HfAl intermetallic (space group Cmcm, No. 63), Hf on Al's site paired with one Al vacancy by DFT-r2SCAN (remark: this method missed its lab check on diffusion in compounds; uses lower magnetic states in which it wasn't relaxed) => effective formation energy (stoichiometric crystal at 300 °C) 3.38 eV
Mo3Si (space group Pm-3n), Si on Mo's site paired with one Mo vacancy by RPBE (remark: the same calculation in r2SCAN missed its lab check on diffusion in compounds) => effective formation energy (stoichiometric crystal at 300 °C) 3.41 eV
silicon adatom on a (101)-oriented, Si-terminated surface of MnP-structure NiSi, surface atoms repositioned to the most stable arrangement identified in the cell of the ideal termination by RPBE (remark: not checked against measurements; this form of the face wouldn't be stable in equilibrium) => effective formation energy (against the bulk, stoichiometric crystal at 300 °C) -0.12 eV
pentatungsten trisilicide (space group I4/mcm, No. 140), silicon self-interstitial by DFT-PBEsol (remark: not checked against measurements) => effective formation energy (stoichiometric crystal at 300 °C) 5.22 eV
tantalum trialuminide (space group I4/mmm, No. 139), Ta on Al's site paired with one Al vacancy, D0_22 structure by DFT-r2SCAN (remark: this method missed its lab check on diffusion in compounds) => effective formation energy (stoichiometric crystal at 300 °C) 2.79 eV
the Ti vacancy on Si-terminated C49 TiSi2(021), ideal cut by RPBE (remark: not checked against measurements; its lowest form is Si vacancy plus Ti vacancy plus Si adatom; another, rearranged cut of this plane is lower; this ideal face wouldn't be stable in equilibrium) => effective formation energy (against the bulk, stoichiometric crystal at 300 °C) 0.60 eV
CaSi (space group Cmcm), Ca vacancy by DFT-PBEsol (remark: the same calculation in r2SCAN missed its lab check on diffusion in compounds) => effective formation energy (stoichiometric crystal at 300 °C) 1.57 eV
vanadium disilicide (space group P6222, No. 180), Si on V's site paired with one V vacancy by DFT-r2SCAN (remark: this method missed its lab check on diffusion in compounds; uses lower magnetic states in which it wasn't relaxed) => effective formation energy (stoichiometric crystal at 300 °C) 5.23 eV
Si vacancy on the Si/Ti-terminated (101) surface of FeB-type TiSi, non-reconstructed surface, lowest-γ termination by DFT-PBEsol (remark: not checked against measurements) => effective formation energy (against the bulk, stoichiometric crystal at 300 °C) 0.52 eV
zirconium disilicide (space group Cmcm, No. 63), zirconium self-interstitial by DFT-PBEsol (remark: not checked against measurements) => effective formation energy (stoichiometric crystal at 300 °C) 6.26 eV, binding energy (positive if they attract) (Zr on Si's site and Si interstitial) 0.66 eV
Al8Mo3 intermetallic (space group C2/m, No. 12), Mo on Al's site paired with one Al vacancy, unit cell angle β = 101° by DFT-r2SCAN (remark: this method missed its lab check on diffusion in compounds; uses lower magnetic states in which it wasn't relaxed) => effective formation energy (stoichiometric crystal at 300 °C) 2.69 eV
the Si adatom on Si-terminated C40 TaSi2(10-12), ideal cut, lowest-energy termination by DFT-PBEsol (remark: not checked against measurements; uses lower magnetic states in which it wasn't relaxed; this ideal face wouldn't be stable in equilibrium) => effective formation energy (against the bulk, stoichiometric crystal at 300 °C) 0.03 eV
Al3Zr (space group Pm-3m), interstitial Zr by DFT-r2SCAN (remark: not checked against measurements) => effective formation energy (stoichiometric crystal at 300 °C) 3.47 eV
V_Al at the Al/Cu-terminated C2/m CuAl(001) surface, ideal surface cut, minimum-energy termination, setting with β = 125° by DFT-r2SCAN (remark: not checked against measurements; its lowest form is Cu vacancy plus Cu on Al's site) => effective formation energy (against the bulk, stoichiometric crystal at 300 °C) 0.94 eV
Ni surface vacancy on Ni/Si-terminated L1_2-Ni3Si(110), non-reconstructed surface, lowest-γ termination by RPBE (remark: not checked against measurements; uses lower magnetic states in which it wasn't relaxed) => effective formation energy (against the bulk, stoichiometric crystal at 300 °C) 0.40 eV
Al4Ca intermetallic (space group I4/mmm, No. 139), Al-Ca divacancy by DFT-r2SCAN (remark: this method missed its lab check on diffusion in compounds) => effective formation energy (stoichiometric crystal at 300 °C) 1.32 eV
Al adatom on the Al/Ru-terminated (211) surface of CsCl-type RuAl, ideal bulk-truncated surface by DFT-PBEsol (remark: not checked against measurements; this ideal face wouldn't be stable in equilibrium; uses lower magnetic states in which it wasn't relaxed) => effective formation energy (against the bulk, stoichiometric crystal at 300 °C) -0.47 eV
Al3Hf intermetallic (space group I4/mmm, No. 139), aluminum self-interstitial, D0_22 structure by RPBE (remark: not checked against measurements) => effective formation energy (stoichiometric crystal at 300 °C) 0.98 eV
calcium disilicide (space group R-3m, No. 166), calcium-site vacancy by DFT-PBEsol (remark: the same calculation in r2SCAN missed its lab check on diffusion in compounds) => effective formation energy (stoichiometric crystal at 300 °C) 1.04 eV
Al3Y intermetallic (space group P63/mmc, No. 194), Y on Al's site paired with one Al vacancy by DFT-PBEsol (remark: the same calculation in r2SCAN missed its lab check on diffusion in compounds) => effective formation energy (stoichiometric crystal at 300 °C) 3.13 eV
Mo3Al intermetallic (space group Pm-3n, No. 223), aluminum-site vacancy by DFT-PBEsol (remark: the same calculation in r2SCAN missed its lab check on diffusion in compounds) => effective formation energy (stoichiometric crystal at 300 °C) 3.14 eV
the Al adatom on Al-terminated C15 Al2Lu(111), ideal cut, lowest-energy termination by DFT-PBEsol (remark: not checked against measurements) => effective formation energy (against the bulk, stoichiometric crystal at 300 °C) 0.91 eV
Al5Mo intermetallic (space group R-3c, No. 167), aluminum self-interstitial by DFT-r2SCAN (remark: not checked against measurements) => effective formation energy (stoichiometric crystal at 300 °C) 4.65 eV
Al vacancy on Al-terminated D513 Ni2Al3(10-10), non-reconstructed surface, lowest-γ termination by DFT-PBEsol (remark: not checked against measurements) => effective formation energy (against the bulk, stoichiometric crystal at 300 °C) 0.87 eV
Al vacancy on Al/Sc-terminated C15 Al2Sc(110), non-reconstructed surface, lowest-γ termination by RPBE (remark: not checked against measurements; its lowest form is Al vacancy plus Al on Sc's site plus Sc on Al's site; uses lower magnetic states in which it wasn't relaxed; this ideal face wouldn't be stable in equilibrium) => effective formation energy (against the bulk, stoichiometric crystal at 300 °C) 0.86 eV
Co adatom on Si-terminated fluorite CoSi2(311), non-reconstructed surface, lowest-γ termination by DFT-r2SCAN (remark: not checked against measurements; its lowest form is Si vacancy plus Si adatom plus Co adatom; this ideal face wouldn't be stable in equilibrium) => effective formation energy (against the bulk, stoichiometric crystal at 300 °C) 0.48 eV
Al2Y intermetallic (space group Fd-3m, No. 227), yttrium-site vacancy by DFT-r2SCAN (remark: this method missed its lab check on diffusion in compounds) => effective formation energy (stoichiometric crystal at 300 °C) 1.68 eV
Si adatom on Ni/Si-terminated fluorite NiSi2(331), non-reconstructed surface, lowest-γ termination by DFT-r2SCAN (remark: not checked against measurements; which defect holds an off-stoichiometry is unsure; this ideal face wouldn't be stable in equilibrium) => effective formation energy (against the bulk, stoichiometric crystal at 300 °C) -0.04 eV
Rh2Si (space group Pnma), Si on Rh's site paired with one Rh vacancy by RPBE (remark: the same calculation in r2SCAN missed its lab check on diffusion in compounds) => effective formation energy (stoichiometric crystal at 300 °C) 3.59 eV
scandium trialuminide (space group Pm-3m, No. 221), Al on Sc's site paired with one Sc vacancy by DFT-r2SCAN (remark: this method missed its lab check on diffusion in compounds) => effective formation energy (stoichiometric crystal at 300 °C) 3.09 eV
palladium silicide (space group P-62m, No. 189), palladium self-interstitial by RPBE (remark: not checked against measurements; the crystal distorts easily, so it may depend on the cell) => effective formation energy (stoichiometric crystal at 300 °C) 0.70 eV
Al adatom on Al-terminated L10 TiAl(100), non-reconstructed surface, lowest-γ termination by RPBE (remark: not checked against measurements; uses lower magnetic states in which it wasn't relaxed) => effective formation energy (against the bulk, stoichiometric crystal at 300 °C) 0.86 eV